Computed values

1. trigonal ordered In₀.₂₅Ga₀.₇₅Se (No. 156): r2SCAN+D3(BJ) lattice parameter a 3.817 Å, unit-cell parameter c 16.26 Å
2. rhombohedral Bi₃Pt₂Sb (No. 148), Al dopant on a Sb site (AlSb), 1 in every 4 substituted: MACE-MPA-0 (machine-learned potential) energy of substitution 0.39 eV